We ran CCSD(T)//ωB97X-D3(BJ) on the gas-phase dissociative ionization e⁻ + Si(SiMe3)F2 → SiF2 + SiMe3⁺ + 2 e⁻ (remark: not checked against measurements) and found that its thermodynamic threshold (T = 0 K) is 7.61 eV.
We ran r2SCAN on r2SCAN+rVV10 geometries on a surface Ta atom (bonded to 5 O; 3.6 Å below the surface's top heavy atom; one of 4 alike) of amorphous Ta2O5 bearing 4.7 OH groups per square nanometer (remark: one small patch, and a learned potential made the glass; the surface is metastable, as it has a lower form) and found that its ground-state q_Bader(Ta) is 2.84 e, its Bader charge on core-ionised Ta, counting the hole's positive charge is 2.74 e and its difference between the highest and lowest initial-state Ta 4f7/2 shifts of like atoms is 0.41 eV.
We ran HISS on Pd on a lattice site (Pd_Si) in Si (net magnetization 0 μB (q = +2), 1 μB (q = +1)) (remark: this method missed its lab check) and found that its (1+/2+) level relative to the valence band maximum is 0.10 eV and its (1+/2+) level's depth below the conduction band minimum is 1.32 eV. As measured, Si (Fd-3m) has a defect level above the valence band of 0.14 eV (single crystal, for Pd, double donor, substitutional) and a defect level above the valence band of 0.12 eV (single crystal, for Pd, double donor, substitutional, DLTS).
When Ni(PF3)3 + H2O → NiH(OH)(PF3)3 (gas phase, oxidative addition) is calculated with r2SCAN-D4//ωB97X-D3(BJ) (remark: the same calculation in ωB97M-V missed its lab check on transition metals' reaction enthalpies; a species has a lower, rearranged form), the enthalpy change of the reaction at 298 K is 47.4 kJ mol⁻¹.